The reaction O-InMe2* + H2O2 → O-InMe(OMe)* + H2O (oxidant's insertion; following O-H* + InMe3 → O-InMe2* + CH4; the grafted In is bonded to one O and one OH of the surface) on hydroxylated α-cristobalite SiO₂(101) (single silanols, 4.9 OH/nm²) (lateral cell size 1.63 nm²) was studied in transition-state theory on HSE06-D3(BJ)//r²SCAN+rVV10 (remark: not checked against measurements; a higher saddle may lie on the way; other bonds change too), where its log10 surface reaction rate constant (s⁻¹, from the adsorbed state, 300 °C) equals 1.3 and its log10 surface reaction rate constant (s⁻¹, from the adsorbed state, 400 °C) equals 3.2.